First-principles data

HISS gives ordered In0.6Ga0.4As0.2Sb0.8 (Cm, No. 8) a theoretical band gap of 0.59 eV. r2SCAN gives a (11-20) slab of hexagonal Si2V (9.8 Å thick) a surface energy of 2.32 J/m2. r2SCAN gives neutral V_Zn (site 7 of 7) in ordered Mg0.125Zn0.875S0.625Se0.375 (Cm, No. 8) (supercell of 32 atoms) a mean outward shift of the defect site's first shell of neighbours of 0.001 Å and a largest shift of a host atom of 0.119 Å. r2SCAN predicts that GaRu2Sc3 (P4/mmm, No. 123) has an energy of formation of -0.69 eV/atom. HISS gives Sn_V in Ca3O8V2 (C2/m, No. 12) (1 of 8 replaced) a theoretical gap between filled and empty levels of 3.491 eV, a net spin moment of the cell of 1 μB and a largest spin moment on one atom of 0.847 μB. HSEsol gives the (100) surface of VNi2Ga (I4/mmm) (7.8 Å film) a density of states within about 0.2 eV of the Fermi level of 0.542 states/eV per atom. LDA gives a sheet of TiSnSe4 (P2/c) (2 layers) an electron affinity of 5.72 eV. MACE-MPA-0 (machine-learned potential) predicts that MgSnZr (P4/nmm, No. 129) has a volume of 22.3 Å³/atom.